the gas-phase reaction RhF6 → RhF5 + F; rev-vdW-DF2//PBE0-D3(BJ) (remark: not checked against measurements); enthalpy change for the reaction at 298 K 296.9 kJ mol⁻¹